First-principles data

Compound  System  Method  Remark  Result
cubic TbNiSb(110) covered by trigonal TiS2(0001)  -  r2SCAN+rVV10  -  separation work 1.31 J/m²; shortest interfacial contact distance 2.27 Å; interfacial dipole energy 2.30 eV
SrSi/Si(111), with interfacial F  -  r2SCAN with HSE06 band edges  this method failed its lab check  Schottky barrier Φn 0.68 eV; Schottky barrier Φp 0.44 eV
K as an interstitial at the interface of SiO2 on Si(110), abrupt model  1.59×10¹⁴ per cm²  hybrid DFT (HSE06)  another sort of site lies lower; a nearly equal site gives another shift; energies inside the insulator are largely the cost of charging the slab; a lone dopant may differ; an idealized interface; this method failed its lab check  energy of the interstitial configuration in the interior of silicon, measured from the primary interface site 5.48 eV; relative total energy with the impurity replacing an interfacial O atom, main interface site as zero -0.45 eV; interfacial interstitial energy relative to the main interface site 0.00 eV
KTa0.75Nb0.25O3/SrZrO3 on PrScO3(001)  -  a dielectric-dependent hybrid+SOC  this method failed a lab check: barrier for electrons  barrier height for electrons going from KTa0.75Nb0.25O3 to SrZrO3 2.063 eV
hexagonal BN(0001) covered by fergusonite GdNbO4(010)  -  r2SCAN+rVV10  -  separation work 0.31 J/m²; shortest interfacial contact distance 2.91 Å; interfacial dipole energy 0.18 eV
rhombohedral BiAlO3(11-20) covered by trigonal Si3N4(10-10)  -  r2SCAN+rVV10  -  shortest interfacial contact distance 1.64 Å
cubic GaN(110) covered by CsCl-type ThTe(110)  -  r2SCAN+rVV10  this method failed a lab check: work of separation  separation work 1.92 J/m²
4H SiC(10-10) contacted by tetragonal Mo5Si3(100)  -  r2SCAN+rVV10 with HSE06 band edges  this method failed a lab check: a barrier's change between two metals on one substrate  Schottky barrier Φn 1.61 eV; Schottky barrier Φp 1.53 eV